compound & symmetry & functional & result \\
\hline
monoclinic Hf$_{2}$AsO$_{2}$Br & P2$_{1}$ & DFT-PBE & crystallographic density D$_{x}$ 8.986 g/cm3; avg. NN distance r$_{NN}$ 2.272 Å; lattice constant a 5.798 Å; lattice constant b 5.808 Å; cell parameter along the c axis 5.974 Å; lattice angle β of the conventional cell 92.39 deg \\
cubic B$_{4}$AsN$_{3}$ & P$\bar{4}$3m & DFT-PBEsol & crystallographic density D$_{x}$ 4.325 g/cm3; avg. NN distance r$_{NN}$ 1.688 Å; lattice constant a 3.947 Å; avg. distance from As to its 4 NNs 1.877 Å; avg. distance from N to its 4 NNs 1.661 Å \\
tetragonal AlRu$_{2}$Ge & P4/mmm & DFT-PBE & crystallographic density D$_{x}$ 9.203 g/cm3; avg. NN distance r$_{NN}$ 2.605 Å; avg. distance from Ge to its 8 NNs 2.605 Å; avg. distance from Al to its 8 NNs 2.605 Å \\
rhombohedral CdAsSe$_{3}$ & R$\bar{3}$ & r2SCAN+D3(BJ) & crystallographic density D$_{x}$ 5.473 g/cm3; avg. NN distance r$_{NN}$ 2.412 Å; lattice constant a 6.610 Å; cell parameter along the c axis 20.41 Å; avg. distance from As to its 4 NNs 2.347 Å \\
monoclinic Bi$_{4}$Sb$_{4}$S$_{6}$Te$_{3}$Se$_{3}$ & Pm & PBE+D3(BJ) & crystallographic density D$_{x}$ 6.508 g/cm3; avg. NN distance r$_{NN}$ 2.802 Å; lattice constant a 7.043 Å; lattice constant b 4.076 Å; cell parameter along the c axis 19.13 Å; lattice angle β of the conventional cell 97.11 deg \\
tetragonal GaInCdSe$_{4}$ & I$\bar{4}$ & DFT-PBE & crystallographic density D$_{x}$ 5.124 g/cm3; avg. NN distance r$_{NN}$ 2.516 Å; lattice constant a 5.859 Å; cell parameter along the c axis 11.57 Å; avg. distance from In to its 4 NNs 2.641 Å; avg. distance from Ga to its 4 NNs 2.456 Å \\
Sn3CSi12 & P3m1 & DFT-PBE & crystallographic density D$_{x}$ 3.450 g/cm3; avg. NN distance r$_{NN}$ 2.272 Å; lattice constant a 7.828 Å; cell parameter along the c axis 6.396 Å; avg. distance from Sn to its 4 NNs 2.576 Å; avg. distance from C to its 4 NNs 1.995 Å \\
Na2AgCu3Cl6 & P31m & DFT-PBEsol & crystallographic density D$_{x}$ 3.466 g/cm3; avg. NN distance r$_{NN}$ 2.365 Å; lattice constant a 6.726 Å; cell parameter along the c axis 6.812 Å; avg. distance from Ag to its 4 NNs 2.530 Å; avg. distance from Na to its 4 NNs 2.613 Å \\
orthorhombic Al$_{2}$B$_{2}$P$_{3}$N & Fmm2 & DFT-PBEsol & crystallographic density D$_{x}$ 2.828 g/cm3; avg. NN distance r$_{NN}$ 1.864 Å; lattice constant a 6.568 Å; lattice constant b 6.680 Å; cell parameter along the c axis 9.770 Å; avg. distance from N to its 4 NNs 1.776 Å \\
hexagonal GaScO$_{3}$ & P6$_{3}$/mmc & DFT-PBEsol & crystallographic density D$_{x}$ 4.914 g/cm3; avg. NN distance r$_{NN}$ 1.968 Å; lattice constant a 3.289 Å; cell parameter along the c axis 11.73 Å; avg. distance from Sc to its 6 NNs 2.137 Å \\
rhombohedral In$_{4}$Ga$_{4}$Sb$_{3}$AsBi$_{4}$ & R3m & DFT-PBEsol & crystallographic density D$_{x}$ 6.419 g/cm3; avg. NN distance r$_{NN}$ 2.732 Å; lattice constant a 4.545 Å; cell parameter along the c axis 87.40 Å; avg. distance from Sb to its 4 NNs 2.757 Å; avg. distance from As to its 4 NNs 2.668 Å \\
monoclinic Pb$_{2}$SnGeSe$_{2}$S$_{2}$ & Pm & DFT-PBEsol & crystallographic density D$_{x}$ 6.722 g/cm3; avg. NN distance r$_{NN}$ 2.678 Å; lattice constant a 4.133 Å; lattice constant b 8.244 Å; cell parameter along the c axis 6.002 Å; lattice angle β of the conventional cell 90.08 deg \\
cubic Ag$_{3}$Cd & Pm$\bar{3}$m & DFT-r2SCAN & crystallographic density D$_{x}$ 10.07 g/cm3; avg. NN distance r$_{NN}$ 2.941 Å; avg. distance from Cd to its 12 NNs 2.941 Å; avg. distance from Ag to its 12 NNs 2.941 Å \\
Ca2Mg2CdCuS6 & P31m & DFT-PBE & crystallographic density D$_{x}$ 3.115 g/cm3; avg. NN distance r$_{NN}$ 2.483 Å; lattice constant a 6.506 Å; cell parameter along the c axis 7.228 Å; avg. distance from Cu to its 3 NNs 2.248 Å; avg. distance from Cd to its 3 NNs 2.479 Å \\
Ta2TiVSi8 & Cm & DFT-PBEsol & crystallographic density D$_{x}$ 6.741 g/cm3; avg. NN distance r$_{NN}$ 2.478 Å; lattice constant a 15.29 Å; lattice constant b 3.502 Å; cell parameter along the c axis 7.125 Å; lattice angle β of the conventional cell 117.7 deg \\
monoclinic Zn$_{6}$CdMgO$_{8}$ & Cm & DFT-PBE & crystallographic density D$_{x}$ 5.320 g/cm3; avg. NN distance r$_{NN}$ 2.008 Å; lattice constant a 10.70 Å; lattice constant b 6.644 Å; cell parameter along the c axis 7.851 Å; lattice angle β of the conventional cell 132.7 deg \\
rhombohedral PtPd$_{3}$Sr$_{2}$ & R$\bar{3}$m & DFT-r2SCAN & crystallographic density D$_{x}$ 9.450 g/cm3; avg. NN distance r$_{NN}$ 2.929 Å; lattice constant a 5.562 Å; cell parameter along the c axis 13.57 Å; avg. distance from Pt to its 6 NNs 2.773 Å; avg. distance from Pd to its 6 NNs 2.779 Å \\
FePtSb & P-62m & DFT-PBE & crystallographic density D$_{x}$ 12.08 g/cm3; avg. NN distance r$_{NN}$ 2.690 Å; lattice constant a 7.655 Å; cell parameter along the c axis 3.028 Å; avg. distance from Sb to its 11 NNs 2.843 Å \\
TaNb3C4 & Pm-3m & DFT-PBEsol & crystallographic density D$_{x}$ 9.589 g/cm3; avg. NN distance r$_{NN}$ 2.223 Å; lattice constant a 4.447 Å; avg. distance from Ta to its 6 NNs 2.223 Å; avg. distance from Nb to its 6 NNs 2.223 Å \\
orthorhombic BiSeCl (bismuth selenochloride) & Pnma & PBE+D3(BJ) & crystallographic density D$_{x}$ 6.532 g/cm3; avg. NN distance r$_{NN}$ 2.838 Å; lattice constant a 7.059 Å; lattice constant b 4.005 Å; cell parameter along the c axis 11.63 Å; avg. distance from Se to its 3 NNs 2.813 Å \\
orthorhombic AlGa$_{3}$P$_{3}$Sb & Pmm2 & DFT-PBEsol & crystallographic density D$_{x}$ 4.242 g/cm3; avg. NN distance r$_{NN}$ 2.393 Å; lattice constant a 3.968 Å; lattice constant b 7.948 Å; cell parameter along the c axis 5.596 Å; avg. distance from P to its 4 NNs 2.383 Å \\
Cs2Rb2IrCuC4 & P3m1 & DFT-PBEsol & crystallographic density D$_{x}$ 4.610 g/cm3; avg. NN distance r$_{NN}$ 2.184 Å; lattice constant a 5.517 Å; cell parameter along the c axis 10.12 Å; avg. distance from Rb to its 12 NNs 3.545 Å; avg. distance from Cs to its 12 NNs 3.552 Å \\
monoclinic TiSi$_{2}$O$_{6}$ & C2 & DFT-PBEsol & crystallographic density D$_{x}$ 2.503 g/cm3; avg. NN distance r$_{NN}$ 1.647 Å; lattice constant a 9.404 Å; lattice constant b 4.964 Å; cell parameter along the c axis 5.688 Å; lattice angle β of the conventional cell 91.40 deg \\
orthorhombic SnGeSi$_{2}$O$_{8}$ & Imm2 & DFT-PBEsol & crystallographic density D$_{x}$ 5.572 g/cm3; avg. NN distance r$_{NN}$ 1.805 Å; lattice constant a 6.165 Å; lattice constant b 6.316 Å; cell parameter along the c axis 5.748 Å; avg. distance from Ge to its 6 NNs 1.901 Å \\